DFT results

SnTa3S6 (space group #193) by r²SCAN -> average volume of tin atoms by Bader partitioning 24.8 Å³, average volume of tantalum atoms by Bader partitioning 13.1 Å³, average volume of sulfur atoms by Bader partitioning 24.3 Å³
Co2NiInC (space group #123) by r²SCAN -> average volume of cobalt atoms by Bader partitioning 10.8 Å³, average volume of nickel atoms by Bader partitioning 10.9 Å³, average volume of indium atoms by Bader partitioning 15.4 Å³, average volume of carbon atoms by Bader partitioning 8.5 Å³
UCuSn (space group #194) by r²SCAN -> average volume of uranium atoms by Bader partitioning 23.6 Å³, average volume of copper atoms by Bader partitioning 17.5 Å³, average volume of tin atoms by Bader partitioning 27.2 Å³
Sm(IO3)3·2H2O (space group P-1) by r2SCAN+rVV10 -> average volume of samarium atoms by Bader partitioning 14.9 Å³, average volume of hydrogen atoms by Bader partitioning 1.8 Å³, average volume of iodine atoms by Bader partitioning 16.1 Å³, average volume of oxygen atoms by Bader partitioning 15.2 Å³
ilmenite-type LiTaO3 (space group R-3) by r²SCAN -> average volume of lithium atoms by Bader partitioning 3.3 Å³, average volume of tantalum atoms by Bader partitioning 9.2 Å³, average volume of oxygen atoms by Bader partitioning 14.4 Å³
Ce3W2N6 (space group I4/mmm) by r²SCAN -> average volume of cerium atoms by Bader partitioning 17.7 Å³, average volume of tungsten atoms by Bader partitioning 12.2 Å³, average volume of nitrogen atoms by Bader partitioning 12.7 Å³
Y3AlN (space group Cmcm) by r²SCAN -> average volume of yttrium atoms by Bader partitioning 18.5 Å³, average volume of aluminum atoms by Bader partitioning 38.4 Å³, average volume of nitrogen atoms by Bader partitioning 16.7 Å³
MgPtAl (space group P-62m) by r²SCAN -> average volume of magnesium atoms by Bader partitioning 5.9 Å³, average volume of platinum atoms by Bader partitioning 36.9 Å³, average volume of aluminum atoms by Bader partitioning 7.5 Å³
Sr2RhIr3As4 (space group #115) by r²SCAN -> average volume of strontium atoms by Bader partitioning 16.9 Å³, average volume of rhodium atoms by Bader partitioning 19.0 Å³, average volume of iridium atoms by Bader partitioning 21.7 Å³, average volume of arsenic atoms by Bader partitioning 17.5 Å³
Zn2(TeO3)Cl2 (space group #56) by r2SCAN+rVV10 -> average volume of zinc atoms by Bader partitioning 10.8 Å³, average volume of tellurium atoms by Bader partitioning 20.0 Å³, average volume of chlorine atoms by Bader partitioning 32.3 Å³, average volume of oxygen atoms by Bader partitioning 14.0 Å³
Mg2PtCu (space group #123) by r²SCAN -> average volume of magnesium atoms by Bader partitioning 5.4 Å³, average volume of platinum atoms by Bader partitioning 29.5 Å³, average volume of copper atoms by Bader partitioning 21.1 Å³
CsAgPb2Br6 (space group #146) by r2SCAN+rVV10 -> average volume of cesium atoms by Bader partitioning 40.8 Å³, average volume of silver atoms by Bader partitioning 21.7 Å³, average volume of lead atoms by Bader partitioning 25.7 Å³, average volume of bromine atoms by Bader partitioning 39.9 Å³
LaScAs2 (space group #166) by r²SCAN -> average volume of lanthanum atoms by Bader partitioning 22.2 Å³, average volume of scandium atoms by Bader partitioning 11.8 Å³, average volume of arsenic atoms by Bader partitioning 32.9 Å³
Pd4Se (space group #114) by r²SCAN -> average volume of palladium atoms by Bader partitioning 16.2 Å³, average volume of selenium atoms by Bader partitioning 14.4 Å³
Ba5Sn2 (space group #72) by r²SCAN -> average volume of barium atoms by Bader partitioning 37.1 Å³, average volume of tin atoms by Bader partitioning 62.5 Å³
Nb2PSe10 (space group #18) by r2SCAN+rVV10 -> average volume of niobium atoms by Bader partitioning 13.4 Å³, average volume of phosphorus atoms by Bader partitioning 14.7 Å³, average volume of selenium atoms by Bader partitioning 30.1 Å³